DFT results

Compound  Symmetry  Case  Functional  Average electron effective mass [m0]
ZrSiC2  P3m1  +1.5% biaxial strain in the (0001) plane, other dimensions held  revTPSS  0.35